Q: What does r2SCAN+rVV10 give for SnZnO$_3$ (No. 12) (remark: doubtful)?
A: The directionally averaged hole effective mass (harmonic mean) is 2.449 m_e.